Computed values

Ba<sub>2</sub>HfReN<sub>5</sub> (No. 62) by r2SCAN -> high-frequency dielectric constant ε<sub>∞</sub> 6.90, min. optical phonon freq. (Γ point) 16 cm⁻¹, top of the phonon spectrum at Γ with the LO–TO correction applied 1004 cm⁻¹
Ag5(HF2)2F8 (C2/m) by HSE06, on the structure from r2SCAN -> high-frequency dielectric constant ε<sub>∞</sub> 3.04